{"compound": "orthorhombic intermetallic Hf2NbAl", "space_group": "#63", "system": "-3% axial strain in the [001] direction", "method": "MN12-SX", "calculated band gap [eV]": 0.00}
{"compound": "LaRu2FeO6", "space_group": "R3", "system": "+2.4% biaxial strain in the (0001) plane, other dimensions held", "method": "DFT-HSE06", "calculated band gap [eV]": 0.00}